{"compound": "ordered Hf0.5Zr0.5N", "space_group": "P-6m2, hexagonal", "method": "DFT-PBE", "unit-cell edge length a [Å]": 3.174, "length of lattice vector c [Å]": 5.471, "density ρ [g cm⁻³]": 10.36, "average nearest-neighbour interatomic distance [Å]": 2.281, "mean nearest-neighbour (NN) distance of nitrogen for a coordination number of 6 [Å]": 2.287}